Computed values

Within harmonic transition-state theory on optB88-vdW//rev-vdW-DF2, the reaction CH3CH* → CH3C* + H* on Si-terminated IrSi(011) (axes b < a < c) (remark: the same calculation in rev-vdW-DF2 missed its lab check on barriers) is found to have a log10 of the forward rate constant in s⁻¹ (200 °C) of 1.5, a log10 of the forward rate constant in s⁻¹ (300 °C) of 3.5, a log10 of the forward rate constant in s⁻¹ (400 °C) of 5.0 and a log10 of the backward rate constant in s⁻¹ (300 °C, per site at unit coverages) of 6.3.
surface decomposition of W(OH)* to WO* + H* on the Si termination of tetragonal-phase WSi₂(112) was studied in harmonic transition-state theory on r²SCAN+rVV10//rev-vdW-DF2 (remark: the same calculation in rev-vdW-DF2 missed its lab check on barriers; the barrier may be too low, as DFT didn't follow the whole path), where its log10 of the forward rate constant in s⁻¹ (200 °C) equals -0.7, its log10 of the forward rate constant in s⁻¹ (300 °C) equals 1.5, its log10 of the forward rate constant in s⁻¹ (400 °C) equals 3.1 and its log10 of the backward rate constant in s⁻¹ (300 °C, per site at unit coverages) equals -2.2.